We ran HSE06 hybrid DFT on the (110) surface of RuNbO4 (I41md) (9.6 Å film) and found that its net moment is 0.17 μB per atom. When the (0001) facet of MnIr$_2$Al$_4$ (#166) (20.1 Å thick layer) is calculated with r2SCAN meta-GGA, the net moment is 0.45 μB per atom. We ran r2SCAN meta-GGA on SrRuTeO$_6$ (#149) and found that its net moment is 0.22 μB per atom. We ran HISS on Mn$_2$TiSe$_4$ (#8) and found that its net moment is 1.43 μB per atom. We ran r2SCAN+rVV10 on Fe$_2$CoPt$_3$ (#10) and found that its net moment is 1.62 μB per atom. We ran r2SCAN+rVV10 on the (1 0 0) facet of K$_2$CuVS$_4$ (#70) (6.7 Å thick layer) and found that its net moment is 0.10 μB per atom. We ran DFT (PBEsol) on the (010) surface of Fe5Ni (C2/m) (14.6 Å film) (remark: not the ground state; doubtful) and found that its net moment is 0.85 μB per atom. We ran DFT-LDA on the (1 1 0) facet of MnAgAl$_2$ (#123) (7.9 Å thick layer) and found that its net moment is 0.72 μB per atom. We ran r2SCAN meta-GGA on half-Heusler MnPtSn (#216) and found that its net moment is 1.34 μB per atom. Measurements on MnPtSn (F-43m) find a saturation moment per atom of 1.14 μB (C1b). When a thin film exposing the (110) face of YMnAu$_4$ (thickness ≈ 8 Å, Pd substituted for the outermost Au) is calculated with r2SCAN meta-GGA, the net moment is 0.77 μB per atom. When the (1 0 1) facet of V$_4$Fe$_5$Ga (#123) (8.4 Å thick layer) is calculated with DFT (PBEsol) (remark: doubtful), the net moment is 0.33 μB per atom. We ran HSE06 hybrid DFT on TaCo8 (I4/mmm) and found that its net moment is 1.47 μB per atom. When the (0 1 0) facet of FePtCu (#44) (9.1 Å thick layer) is calculated with DFT (PBEsol), the net moment is 1.12 μB per atom. When the (1 0 1) facet of Sr$_3$Co$_2$O$_4$Cl$_2$ (#139) (11.4 Å thick layer) is calculated with DFT (PBEsol), the net moment is 0.38 μB per atom. When the (1 0 1) facet of U$_2$N$_2$Te (#139) (7.3 Å thick layer) is calculated with DFT (PBEsol), the net moment is 0.80 μB per atom. We ran HSE06 hybrid DFT on the (0 1 0) facet of WCo$_5$Pt$_6$ (#65) (17.0 Å thick layer) and found that its net moment is 0.95 μB per atom. We ran r2SCAN meta-GGA on FeIr$_2$Ga$_4$ (#12) and found that its net moment is 0.36 μB per atom. When an atomically thin sheet of ordered Hf$_{0.5}$Ti$_{0.5}$VSe$_4$ (#12) (number of layers: 1) is calculated with vdW-DF-cx, the net moment is 0.19 μB per atom. We ran DFT-LDA on an atomically thin sheet of CoO$_8$Cl$_2$ (#148) (N = 2 layers) and found that its net moment is 0.27 μB per atom. When a thin film exposing the (11$\bar{2}$0) face of rubidium hexafluororuthenate(V) (thickness: approx. 8 Å) is calculated with r2SCAN meta-GGA, the net moment is 0.38 μB per atom. When the (1 0 0) facet of RhCo$_2$Pt (#119) (5.5 Å thick layer) is calculated with HISS, the net moment is 1.50 μB per atom. When MnPd$_4$Pt (#12) is calculated with PBEsol+SOC (remark: not the ground state), the net moment is 0.79 μB per atom. We ran HSE06 hybrid DFT on the (100) surface of Fe7Ir (I4/mmm) (8.0 Å film) and found that its net moment is 2.69 μB per atom. We ran DFT (PBEsol) on the (0 1 0) facet of CuVO$_3$ (#8) (7.8 Å thick layer) and found that its net moment is 0.00 μB per atom. We ran r2SCAN+rVV10 on the (0 0 1) facet of MnCoPt$_2$Ni$_2$ (#10) (12.7 Å thick layer) and found that its net moment is 1.35 μB per atom. We ran DFT-LDA on the (1 1 0) facet of ZrTi$_4$Co (#123) (8.3 Å thick layer) and found that its net moment is 0.00 μB per atom. We ran DFT (PBEsol) on a thin film exposing the (001) face of NdTeCl (thickness: approx. 8 Å) and found that its net moment is 1.00 μB per atom. When the (010) surface of FeNiB2 (P21/m) (9.0 Å film) is calculated with r2SCAN meta-GGA, the net moment is 0.33 μB per atom. When the (0 1 0) facet of MnPt$_6$Zn$_5$ (#65) (6.0 Å thick layer) is calculated with HSE06 hybrid DFT (remark: not the ground state), the net moment is 0.40 μB per atom. When double perovskite Ca$_2$CoTeO$_6$ is calculated with HSE06 hybrid DFT, the net moment is 0.30 μB per atom. We ran r2SCAN meta-GGA on the (1 0 0) facet of TiCrN (#129) (7.3 Å thick layer) (remark: doubtful) and found that its net moment is 0.27 μB per atom. We ran r2SCAN+rVV10 on LiRaFeF$_6$ (#149) and found that its net moment is 0.56 μB per atom.